- SiH(NMe2)3 adsorbed on TiN(111), with a full layer of O in the places of the next N, intact molecule, surface coverage 1.08 nm^-2: vdW-DF2 (remark: an idealized termination; at best metastable, as a reacted form is lower in r2SCAN+rVV10; a bond of the surface opens) shortest adsorbate–surface N–Ti distance 2.32 angstrom
- adlayer of acac on the Al/Sc-terminated Al3Sc(111) surface, 2.03 nm² cell, acac: acetylacetonate: r2SCAN+rVV10//rev-vdW-DF2 (remark: not checked against measurements; the surface itself rearranges; at best metastable in rev-vdW-DF2; may be far too high, as forms that rebuild the surface were set aside) average formation energy per adsorbate at a coverage of 4.4 nm⁻², relative to gas-phase CH4, H2O and H2 4.85 eV
- CoSi2 (Fm-3m), free-standing 0.44 nm thick (100) film, 3 atomic layers, both faces Si-terminated: RPBE on rescaled r2SCAN geometries DOS at E_F 0.561 states/(eV atom)
- CH3C(CH2)OH adsorbed on Al/Co-terminated CoAl(110): rev-vdW-DF2 change in zero-point energy upon adsorption -0.02 eV, net adsorbate charge (Bader partitioning of the electron density) -0.76 e, work function change upon adsorption at one adsorbate per 0.91 nm² -0.82 eV, largest harmonic frequency of the adsorbed species 3398 cm-1
- hydroxylated α-quartz SiO2(0001) (9.7 geminal OH/nm²), C atom (in C12H31N4W; bonded to 3 H and N; C-N 1.47 Å; one of 2 alike) of reacted W(NtBu)2(NMe2)2 (turned into C12H31N4W (with H from the slab, on O)), 0.70 nm⁻² coverage: r2SCAN ΔSCF on r2SCAN+rVV10 geometries (remark: not checked against measurements; other products may be lower) core-level C 1s binding-energy shift (relative to C bonded to 3 H and N in gaseous W(NtBu)2(NMe2)2) 0.29 eV, initial-state part of the C 1s shift (relative to C bonded to 3 H and N in gaseous W(NtBu)2(NMe2)2) 0.84 eV, final-state (screening) part of the C 1s shift (relative to C bonded to 3 H and N in gaseous W(NtBu)2(NMe2)2) -0.55 eV
- H2S/(2×1)-O/Mo(110) with half a monolayer of threefold-site O, intact molecule, surface coverage 0.89 nm^-2: vdW-DF2 (remark: at best metastable, as a reacted form is lower in r2SCAN+rVV10) shortest adsorbate–surface S–Mo distance 2.84 angstrom
- the aqueous cleavage of the Ti-N bond of Ti(NH2)3-NHTi(NH2)3 (a cluster model of a nitrogen-rich nitride of Ti) by HO2⁻ (keeping its O-O bond), 3 further explicit waters, etchant at 1 mol/L, direct path with no adduct: LC-ωPBE-D3(BJ)/SMD//B3LYP-D4 (remark: this method missed its lab check; the metal has fewer neighbors than in many solids, so may react far more easily than its film; the metal may hold too few waters; ωB97M-V's barriers on metals are below measured ones; forms with a further bridge, which can be much lower, were left out) Gibbs free energy barrier at 25 °C (largest rise from the reactants or any preceding minimum) 40.8 kJ mol⁻¹, log10 k (Eyring, per bond, k in s⁻¹, 25 °C, 1 M etchant) 5.6
- Br/Si(100)-(2×1) (two Br per dimer, one on each atom), one impact of a neutral 50 eV Ar atom, incident along the normal, aimed at a point 0.1 Å from the highest atom, which is Br, on a line that passes 0.10 Å from Br 2.1 Å above the top and 0.70 Å from Si at the top, slab at 0 K, depths below the host's highest atom, negative above it: r2SCAN molecular dynamics (remark: one trajectory, not a mean) instantaneous projectile kinetic energy (t = 0.8 fs) 50.01 eV, instantaneous projectile kinetic energy (t = 5 fs) 49.98 eV, instantaneous projectile kinetic energy (t = 9.2 fs) 49.33 eV, instantaneous projectile kinetic energy (t = 13.5 fs) 44.30 eV, instantaneous projectile kinetic energy (t = 19.5 fs) 6.62 eV, instantaneous projectile kinetic energy (t = 33.1 fs) 8.13 eV
- glassy AlOF, reaction AlI3* → Al vacancy + AlI3(g) at a top Al atom (originally bonded to 4 F and 2 O), rebuilt surface, 1.39 nm² simulation cell: HSE06-D3(BJ)//r2SCAN+rVV10 (remark: not checked against measurements; a state may be metastable; one site of one small amorphous model) ΔE_des of the etch product 4.08 eV
- cyclo[CH2CH2CH2CH2CHCH] adsorbed on Al-terminated γ-TiAl(110): r2SCAN+rVV10//rev-vdW-DF2 (remark: the same calculation in rev-vdW-DF2 missed its lab check; the slab's lower magnetic state isn't used) adsorbate binding energy (negative = attractive) -0.59 eV, E_f (vs. CH4(g), H2(g)) 5.32 eV
- 4H-SiC, Ga-for-C substitution, lattice site of multiplicity 2 and Wyckoff letter b, bonded to 4 Si, bond lengths averaging 1.88 Å: r2SCAN with HSE06 band edges (remark: a charge may not be stable; an unsure finite-size correction; the host's gap may be too narrow; this method missed its lab check) (3+/2+) defect level above the top of the valence band 0.12 eV, (3+/2+) defect level below the bottom of the conduction band 3.02 eV
- gaseous P2⁺, doublet, cation of: diphosphorus: ωB97X-D3(BJ) Hirshfeld charge per P atom 0.50 e, integrated spin density on each P atom (Hirshfeld partitioning) 0.50
- gaseous CH3CH2CH2CO: ωB97M-V//ωB97X-D3(BJ) (remark: not checked against measurements) adiabatic electron affinity (AEA) 0.42 eV
- the aqueous oxidation of the Si-Si bond of SiH2(OH)-Si(SiH3)(GeH3)2 (a cluster model of SiGe) by H2O2, 3 further explicit waters, etchant at 1 mol/L, multistep oxidation: ωB97M-V/SMD//B3LYP-D4 (remark: this method missed its lab check) Gibbs free energy of the reactant complex relative to the separated reactants at 25 °C 25.4 kJ mol⁻¹, Gibbs free energy of the first intermediate (adduct) relative to the separated reactants at 25 °C 76.4 kJ mol⁻¹, second-intermediate free energy referenced to the free reactants (adduct, 25 °C) 37.9 kJ mol⁻¹, Gibbs energy of the third transition state relative to the separated reactants (Si-O forms, Si-Si breaks, O-O breaks and H transfer, 25 °C) 89.5 kJ/mol, relative Gibbs energy of the post-reaction complex (25 °C, separated reactants as zero) -480.1 kJ mol⁻¹
- an isolated pair of neutral Ge and Ru atoms, lowest electronic state found, relative to the separate atoms: scalar-relativistic ωB97M-V (remark: not checked against measurements) interaction energy at a separation of 0.3 Å 8835.7 eV, interaction energy at a separation of 0.35 Å 5913.5 eV, interaction energy at a separation of 0.4 Å 4105.1 eV, interaction energy at a separation of 0.45 Å 2966.3 eV, interaction energy at a separation of 0.5 Å 2147.7 eV, interaction energy at a separation of 0.6 Å 1125.2 eV
- In-Ga-Zn oxide (amorphous, 1:1:2 metal atomic ratio), Zn atom (neighbours O at 1.81, 1.89 and 2.21 Å; H at 1.75 Å; nearest metal Ga at 2.73 Å; 1.75 Å from the defect) at an O vacancy holding two H (charge +2; as one H on metal and a hydroxyl; the missing O was bonded to 1 In and 3 Zn; nearest metals Zn at 2.0 Å, Zn at 2.0 Å, In at 2.1 Å, Zn at 2.4 Å and Zn at 3.6 Å): LAK ΔSCF on r2SCAN geometries (remark: not checked against measurements; a learned potential made the glass; without the cell's charged background, about 0.2 eV higher per unit of positive charge) zinc 2p core-level binding energy minus its mean value in the film without defects 0.41 eV
- H-covered Cu(111) at a coverage of 27.3 H atoms/nm², starting from the clean surface, reaction 1/2 H2(g) → H(surface), 0.66 nm² surface cell: rev-vdW-DF2//r2SCAN+rVV10 (remark: r2SCAN+rVV10 missed its lab check; a rebuilt layer, which a real surface needn't reach) mean ΔE_rxn from zero up to this coverage 0.09 eV, avg. reaction energy, initial coverage 18.2 nm⁻², final coverage as stated 0.45 eV
- the reaction Rh(acac)(cod)* → Rh(cod)* + acac* on Rh(111), acac: acetylacetonate, cod: 1,5-cyclooctadiene: RPBE//rev-vdW-DF2 (remark: the reactant is unbound in this method, so this means little) activation energy (E_a) relative to the adsorbed reactant state 0.08 eV
- isolated neutral Al–Sc diatomic system, lowest-energy state found, μ > 0 for Sc(δ+) polarity: scalar-relativistic r2SCAN dipole moment at a separation of 0.45 Å 2.08 D, dipole moment at a separation of 0.5 Å 2.33 D, dipole moment at a separation of 0.6 Å 2.94 D, dipole moment at a separation of 0.7 Å 3.11 D, dipole moment at a separation of 0.8 Å 2.77 D, dipole moment at a separation of 0.9 Å 3.40 D
- NiSi2 (Fm-3m), free-standing 1.24 nm thick (111) film, 12 atomic layers, both faces Si-terminated and cut 0.78 Å above the next Ni layer, with 8 Cl atoms/nm² adsorbed in an ordered layer on the top face: RPBE on rescaled r2SCAN geometries (remark: not checked against measurements) [E(slab + n Cl) − E(slab) − (n/2) E(Cl2)]/n without ZPE -1.70 eV
- H-terminated Si0.75Ge0.25(001)-(2×1) at the in-plane lattice parameter of Si (−1.0% strain), reaction Ge2H6(g) + H* → GeH3* + GeH4(g) (exchange with a surface group; the molecule's Ge atom gives one of its own H atoms to the leaving group, and takes the surface's) at a surface Si atom, 2.36 nm² surface cell: RPBE//r2SCAN+rVV10 (remark: not checked against measurements; one random arrangement of the alloy; the saddle covers only part of the step) activation barrier relative to the adsorbed state 1.18 eV, transition-state energy relative to the separated reactants 1.56 eV, E_b,rev referenced to the adsorbed products 1.41 eV, energetic span of the reaction path, desorption included (largest rise from any state to a later one) 1.56 eV
- bare MgO(100), Si atom (bonded to 2 H and 2 Cl, and to O of the surface) of intact adsorbed SiH2Cl2, coverage 0.71 per nm²: r2SCAN ΔSCF on r2SCAN+rVV10 geometries (remark: its lab check passed, but had no case like this; a bond of the surface opens) E_B(Si 2p3/2) (adsorbate-free surface E_vac = 0, calibrated to one experimental line) 106.31 eV
- InGaZnO4 in the amorphous phase, O atom (neighbours Ga at 1.91 Å (which has 4 O), In at 2.08 Å (5 O), Zn at 2.19 Å (4 O), In at 2.38 Å (3 O); 2.98 Å from the defect) at an O vacancy holding one H (charge -1; as H on metal; the missing O was bonded to 3 In and 1 Zn; nearest metals In at 2.1 Å, Zn at 2.3 Å, In at 2.5 Å, In at 2.8 Å and Ga at 3.0 Å): r²SCAN (remark: such values missed their lab check; a learned potential made the glass; it may ionize in a larger cell; metals trap two of the electrons, and in HSE06 such forms are almost never as stable as charge +1; includes a lasting rearrangement of the glass) ¹⁷O QCC (C_Q) 3.50 MHz, electric field gradient asymmetry parameter 0.61
- W (Im-3m), S in an interstitial position: r²SCAN relaxation volume in a 216-site supercell 19.1 Å3, separation between the defect atom and its nearest W neighbour 2.12 angstrom, Bader charge of the S defect atom -1.39 e
- Ti(0001) with 0.8 I/nm² on the terrace, etch step *TiI2 + *I → TiI3(g) (the Ti is an adatom, and takes I from the terrace), 1.19 nm² surface cell: rev-vdW-DF2//r2SCAN+rVV10 (remark: not checked against measurements; a higher saddle may lie on the way; its electronic state is in doubt; r2SCAN+rVV10's magnetism here may be an artefact) activation energy 0.12 eV
- Ga-Zn-O in the amorphous phase (Ga:Zn at. ratio 5:1), Zn atom (bonded to 4 O; 2.38 Å from the defect) at an O vacancy (charge +2; the missing O was bonded to 2 Ga and 1 Zn; nearest metals Ga at 2.0 Å, Zn at 2.4 Å, Ga at 2.9 Å, Ga at 3.0 Å and Ga at 3.1 Å): HSE06 on r2SCAN geometries (remark: such values missed their lab check; a learned potential made the glass; includes a lasting rearrangement of the glass) ⁶⁷Zn NMR quadrupolar coupling parameter C_Q 33.0 MHz
- (0001) surface of β-Si3N4 with NH2 and NH coverages of 6.0 and 6.0 nm⁻², adsorbed product of the step N-HfCl(NH2)2* + NH3 → N-Hf(NH2)3* + HCl (earlier: HfCl4 binds at N-H and loses Cl as HCl, then NH3 replaces the grafted group's Cl with NH2, releasing HCl (twice)), 0.67 nm⁻² coverage: r2SCAN on r2SCAN+rVV10 geometries (remark: the product may have lower forms) vacuum-level shift upon adsorption (vs. the adsorbate-free surface) 0.30 eV
- Mo(NH3)(CO)4 adsorbed on Mo/N-terminated β-Mo2N(001): rev-vdW-DF2 shortest Mo-N distance (adsorbate Mo, surface N) 2.10 angstrom, shortest Mo_ads–Mo_surf distance 2.77 angstrom, shortest C-Mo distance (adsorbate C, surface Mo) 2.10 angstrom, shortest O-Mo distance (adsorbate O, surface Mo) 2.19 angstrom, longest Mo–C bond in the adsorbed species 2.38 angstrom, longest C–O bond in the adsorbed species 1.34 angstrom
- gas-phase EI fragmentation pathway SiHFI + e⁻ → SiHF + I⁺ + 2e⁻: ωB97M-V//ωB97X-D3(BJ) (remark: not checked against measurements) thermodynamic energy threshold E_thr at 0 K 12.02 eV
- hydrogenated amorphous silicon carbide (SiC:H) with 42% H (modelled as Si40C44H60), reaction Si-CH3 + H2O → Si-OH + CH4 of one molecule with one Si-CH3 bond, at one 1.88 Å bond picked as typical, with the attacked Si bonded to 1 H and 3 C, and the leaving C to 3 H and 1 Si at angles of 109°, 111° and 115° to the bond, before the molecule comes: r2SCAN+rVV10 (remark: the glass is a bond-switching model) Bader atomic charge Q of the attacked silicon centre 2.74 e, q_Bader(leaving C) -0.74 e
- gaseous Ta(NtBu)⁻, triplet, anion of: (tert-butylimido)tantalum: ωB97X-D3(BJ) ZPE 3.416 eV
- TiSi2 (Fddd), Ag migration by the vacancy mechanism, on Si's site, paired with a vacancy of Si, axes a < b < c: RPBE on r2SCAN geometries (remark: not checked against measurements) binding energy of the solute–vacancy pair (positive values mean binding) 0.60 eV